Computed values

Formula, Space group, Case, Method, Net spin on the atom (in its Voronoi cell) [electrons]
monoclinic HfO2, P21/c, "C on O's site next to Ca on Hf's site, charge -1, spin 1/2, on the O site with 3 Hf at a mean 2.08 Å, about C1 symmetry, nucleus: C with 1 O at 1.47 Å and 2 Hf at 2.14 to 2.22 Å, part of the defect and with the most spin", r2SCAN on HSE06 geometries, 0.712